Computed values

* 2H-SiC in P63mc: HSE06@PBE calculated smallest direct gap 5.081 eV [observed: SiC (cubic, F-43m): smallest direct gap = 6.0 eV (300 K)]
* TiPI in P3m1, sheet, 2 layers: LDA (VWN) (remark: doubtful: the gap is so narrow that the bands may be crossed or inverted) calculated smallest direct gap 0.127 eV